MACE-MPA-0+D3(BJ) (machine-learned potential) run on spinel titanium disulfide, Si dopant on a Ti site (SiTi), 1 out of 16 finished: substitution energy = 2.5 eV
vdW-DF2 run on Zr5Ti5Ge6 (Amm2) finished: electronic density of states near the Fermi level (within about 0.4 eV) = 0.669 states/eV per atom
DFT-PBEsol run on Na3CrO4 (I-42m) finished: aggregate shear-wave velocity V_S = 2.610 km/s, Debye temperature from elastic wave velocities = 356.4 K
r2SCAN+rVV10 run on MnCoPd2Ni8 (I4mm) finished: net magnetization = 1.0 μ_B/atom
DFT (r2SCAN) run on Pd2AsTe (P-6m2), (11-20) surface, 4.0 Å slab (remark: doubtful) finished: electronic density of states near the Fermi level (within about 0.2 eV) = 0.710 states/eV per atom
PET-OMat-S (machine-learned potential) run on ScMnCo2C (P2/m), Rh dopant on a Co site (RhCo), 1 out of 12 finished: substitution energy = -0.3 eV
DFT (LDA) run on Sr3MgO (Pm-3m), F substituting for O, 1 in 8 finished: electronic density of states near the Fermi level (within about 0.4 eV) = 0.688 states/eV per atom
DFT (r2SCAN) run on Pt7Sb (Fm-3m), neutral Pt vacancy (next to 10 Pt and 2 Sb), 32-atom cell finished: average outward displacement of the defect's nearest neighbors = -0.071 Å, greatest distance moved by any host atom = 0.166 Å
PET-MAD-S 1.6 (machine-learned potential) run on Mg2Ag4SnGeSe8 (C2) finished: formation enthalpy = -0.6 eV per atom
DFT (r2SCAN) run on Cd3Zn2Se3S2 (Cm) finished: formation enthalpy = -0.8 eV per atom
DFT-PBEsol run on Ti7Mn2 (C2/m), (001) surface, 17.9 Å film finished: electronic density of states near the Fermi level (within about 0.2 eV) = 1.200 states/eV per atom
DFT-PBEsol run on Ca2Mg3Zn (P6_3/mmc) (remark: without LO-TO splitting) finished: top zone-centre optical mode = 295 cm-1
DFT (r2SCAN) run on Ga2V2O7 (C2/m), (110) surface, 9.7 Å slab finished: largest on-site spin moment = 1.321 μ_B
DFT (r2SCAN) run on SrNiIn4 (Cmcm), (110) surface, 8.6 Å slab finished: electronic density of states near the Fermi level (within about 0.2 eV) = 0.612 states/eV per atom
vdW-DF-cx run on W3O8 (P2/c), Mo substituting for W (site 1 of 2), 1 in 12 (remark: doubtful: it includes the strain energy of another functional's geometry) finished: substitution energy = 0.3 eV
DFT (r2SCAN) run on Al4PAsSb2 (R3m), Ge substituting for Al (next to 1 As and 3 P), 1 in 16 finished: substitution energy = 1.8 eV
DFT (r2SCAN) run on Cd2Zn5Te7 (P1), Sb dopant on a Te site (SbTe) (site 7 of 7), 1 out of 14 finished: calculated max. energy gap near E_F = 1.399 eV, calculated gap between the highest occupied and lowest unoccupied levels = 0.000 eV
hybrid DFT (HSE06) run on chalcopyrite silver gallium telluride, Li dopant on an Ag site (LiAg), 1 out of 8 (remark: doubtful: it includes the strain energy of another functional's geometry) finished: substitution energy = -1.4 eV
hybrid DFT (HSE06) run on BaAu2InSn (P4/nmm) (remark: doubtful: it includes the strain energy of another functional's geometry) finished: formation enthalpy = -0.6 eV per atom
DFT-PBEsol run on TiCo4Cu (F-43m), Pt dopant on a Cu site (PtCu), 1 out of 4 finished: electronic density of states near the Fermi level (within about 0.4 eV) = 1.240 states/eV per atom, degree of spin polarisation around E_F = -54.93 %, largest on-site spin moment = 1.257 μ_B
MACE-MPA-0 (machine-learned potential) run on SmRu2Si2 (I4/mmm) finished: volume per atom = 17 Å3/atom
PET-MAD-S 1.6 (machine-learned potential) run on TiTaMo3 (Fmm2) finished: lowest zone-center optical phonon frequency (negative if imaginary) = 67.64 cm-1
DFT (r2SCAN) run on Ba2Ga3Si (P-6m2) finished: unit cell dimension a = 4.329 Å, unit-cell parameter c = 10.29 Å, ρ = 5.089 g/cm³, average distance from each atom to its closest neighbor = 2.858 Å, shortest interatomic distance d_min = 2.499 Å
PBEsol+DMFT run on Ti3MoCo2, (101) film, about 9 Å thick ({310} on the underlying cubic axes), with Rh for the outermost Co finished: largest long-lived d-shell local moment in the paramagnetic state = 0.413 μ_B, largest instantaneous d-shell moment m_inst = 1.779 μ_B, quasiparticle mass renormalisation = 1.324
WC run on wolframite-type GaTaO4 (P2/c), Rh substituting for Ta, 1 in 4 finished: net μ_spin per cell = 2 μ_B, largest on-site spin moment = 0.933 μ_B
MS-PBEl run on SrCaAuAl (Amm2), (110) surface, 10.9 Å slab (remark: doubtful: it includes the strain energy of another functional's geometry) finished: surface energy σ = 0.6 J/m^2
optB86b-vdW run on HfTiTe4 (P2/m), sheet, 3 layers finished: electron work function = 5.0 eV
DFT (LDA) run on CaZnAsCl (R-3m) finished: bulk modulus K = 45 GPa
DFT-PBEsol run on TaWGe2Si2 (P4/mmm) finished: electronic density of states near the Fermi level (within about 0.2 eV) = 0.246 states/eV per atom, VRH shear modulus G = 156.3 GPa, E_VRH = 370.0 GPa, C11 = 326.6 GPa, C12 = 141.6 GPa, C13 = 98.45 GPa
DFT (r2SCAN) run on Mn4RhCo3 (I4/mmm) finished: electronic density of states near the Fermi level (within about 0.4 eV) = 0.754 states/eV per atom, degree of spin polarisation around E_F = 57.74 %, largest on-site spin moment = 3.242 μ_B
HSE06+D3(BJ) run on SbSeCl (P2_1/m) finished: calculated max. energy gap near E_F = 1.397 eV, calculated gap between the highest occupied and lowest unoccupied levels = 1.397 eV
hybrid DFT (HSE06) run on Sc4TiAs5, (100) thin film, ~8 Å thick ({310} of the parent cubic lattice), outermost Sc replaced by Lu finished: electronic density of states near the Fermi level (within about 0.2 eV) = 0.287 states/eV per atom